Calculated properties

Calculations on a bilayer of HfSSe (S-Hf-Se from the bottom) with its upper layer shifted 1/6 of the cell's long diagonal from AbC CaB stacking (bottom-up stacking notation with anions in capitals, the AbC AbC registry lies at 1/3) with r2SCAN+rVV10 (remark: not checked against measurements) yield a stacking energy relative to AbC AbC of 48.89 meV per unit cell, an interlayer distance between facing atomic planes of 3.429 Å and a potential step (top vacuum minus bottom vacuum) of -103.9 mV.
With optB88-vdW//rev-vdW-DF2, we obtain for the reaction IrCp(CO)2* → Ir(CO)2* + (Cp)* on Ir(211) precovered with 7.7 CO per nm² (1.82 nm² cell) (remark: the same calculation in rev-vdW-DF2 missed its lab check on clean surfaces' barriers; the saddle has no imaginary mode on a rigid slab; the clean surface's value is doubtful) a coverage-induced shift of the transition-state energy from its clean-surface value, both relative to the gas phase of 2.01 eV.
With r2SCAN+rVV10, we obtain for the reaction PH3(g) + Cl* → PH2* + HCl(g) (exchange with a surface group; the molecule's H atom bonds to the surface group's Cl atom, and the rest of the molecule stays on the surface) at a surface Ga atom on otherwise clean GaP(110) (next to one H-capped P atom, supercell area 1.25 nm²) (remark: its k-points omit Γ, so the gap may be too wide) a highest occupied orbital energy E_HOMO of the unreacted slab (vacuum level at zero) of -6.01 eV, a vacuum-aligned lowest empty level of the slab before the surface reaction of -4.10 eV, a slab HOMO energy vs. vacuum after reaction (any gas-phase product removed) of -5.70 eV and a lowest unoccupied orbital energy of the slab on the vacuum scale after the step, once any gaseous product has left of -3.94 eV.
With r2SCAN on r2SCAN+rVV10 geometries, we obtain for an O atom (bonded to C and Si; one of 3 alike) of intact adsorbed Si(OEt)4 on amorphous Al2O3 with 7.2 OH per nm² (coverage 0.45 per nm²) (remark: one small patch, and a learned potential made the glass; the surface is metastable, as it has a lower form) a Q_Bader of O (ground state) of -1.41 e, a Bader charge on core-ionised O, counting the hole's positive charge of -0.80 e, an adsorbate Bader electron gain in the core-hole state (overstates charge transfer) of 0.08 and a range of initial-state O 1s core-level shifts among like atoms (max − min) of 0.29 eV.
With HSE06 ΔSCF on r2SCAN geometries, we obtain for an indium antisite on the phosphorus site (In_P) in InP (charge -2, atom: P with 4 In at 2.52 to 2.59 Å, 4.3 Å from the defect) (remark: such values missed their lab check, which had only other elements; one k-point can split like atoms by about 0.3 eV) a binding-energy shift of the P 2p photoemission peak from its position in the defect-free material of -0.59 eV.
With rev-vdW-DF2, we obtain for RuO(OH) adsorbed on RuAl(110) exposing both Al and Ru atoms (remark: this method missed its lab check) an E_f [reference phases: Ru(s), H2O(g), H2(g)] of 0.24 eV.
Calculations on CH2NHC* → CHNHC* + H* on Co/Si-terminated CoSi2(110) with harmonic transition-state theory on r2SCAN+rVV10//rev-vdW-DF2 (remark: the same calculation in rev-vdW-DF2 missed its lab check on barriers) yield a log10 of the forward rate coefficient in s⁻¹ at 200 °C of 9.5, a log10 of the forward rate coefficient in s⁻¹ at 300 °C of 10.1, a log10 of the forward rate coefficient in s⁻¹ at 400 °C of 10.6 and a common logarithm of the rate constant of the back reaction in s⁻¹ per site, at 300 °C and unit coverages of 8.3.
With r2SCAN, we obtain for C on As's site next to C on As's site in CuAu-I ordered InGaAs2 in P-4m2 (In and Ga in alternate (001) planes (the real alloy is mostly random), charge +2, C1 symmetry, local vibrational mode: the 4th highest of 4 found about its light atoms) (remark: may lie within the host's longitudinal optical band) a mode kinetic energy fraction on the second of the defect's two C atoms of 0.30, a fraction of the mode's kinetic energy on a Ga atom 2.01 Å from the defect's C atom of 0.15, a kinetic energy fraction of the mode localized on a Ga atom near the defect of 0.13, a normalised kinetic energy distribution (KED) weight of the As atom contributing more to the mode out of 2 nearby of 0.07, a normalised kinetic energy distribution (KED) weight of the As atom contributing less to the mode out of 2 nearby of 0.06 and a proportion of the vibrational mode's kinetic energy carried by one atom of the defect's carbon pair of 0.06.